Computed values

* Zn-Sn co-doped wurtzite AlN with 4.17% Zn and 4.17% Sn on the cation sites, relaxed lattice parameters and positions (zero stress), one Al44Zn2Sn2N48 SQS, no configurational averaging: HSE (remark: the same calculation in r2SCAN+rVV10 missed its lab check) squared thickness-mode coupling factor k_t² 6.8 %
* wurtzite-type ZnO, (0001) film, equibiaxial strain -3% (tensile positive): r2SCAN+rVV10 (remark: not checked against measurements) squared thickness-mode coupling factor k_t² 4.2 %